First-principles data

1. TlSe-type InGaTe2 (I4/mcm), +2% biaxial strain in the (110) plane, other dimensions held: LAK theoretical band gap 0.36 eV
2. tetragonal MoCo3 (I4/mmm, No. 139): LDA+SOC density of states within about 0.2 eV of the Fermi level 1.198 states/eV per atom, largest spin moment on one atom 0.707 μB, largest orbital moment on one atom, in size 0.038 μB
3. orthorhombic Rh2CdHg3 (Cmmm, No. 65), -3% uniaxial strain along [010]: vdW-DF-cx theoretical band gap 0.00 eV
4. rhombohedral Se (R-3), at 2 GPa: DFT-LDA (remark: without LO-TO splitting) top optical phonon 188 cm⁻¹ [expt.: Se (trigonal, P3121) at ambient pressure: highest zone-centre phonon = 237 cm⁻¹ (A1 mode, Raman scattering)]
5. AcKSe2 (R-3m), on the lattice of AcTlSe2: r²SCAN lowest optical phonon at the zone centre (negative if imaginary) 85.53 cm⁻¹, mean electronic relative permittivity 4.493, long-wavelength refractive index (mean over directions) 2.120, birefringence (extraordinary less ordinary index) -0.236
6. hexagonal ZrAlGe (P-62m, No. 189): OFR2 volume 17.4 Å³ per atom
7. hexagonal Sr2NiCuAs2 (P-6m2, No. 187): GGA-PBEsol (remark: without LO-TO splitting) top optical phonon 234 cm⁻¹
8. tetragonal Fe2Pd3Zn (P4/mmm, No. 123): HSE energy of formation -0.48 eV per atom